Computed values

ordered In0.25Ga0.75 (space group I4/mmm)
functional: PET-OMat-S (machine-learned potential)
heat of formation: 0.05 eV/atom

CsKPdH2 (space group I4mm)
functional: HSEsol
calculated band gap: 1.64 eV

Na2Ti6O13 (space group C2/m), Pb dopant on a Na site (PbNa), 1 out of 4
functional: r2SCAN
ΔE_sub: 2.49 eV

Fe3Co2Pd (space group P4/mmm)
functional: PBEsol
calculated band gap: 0.00 eV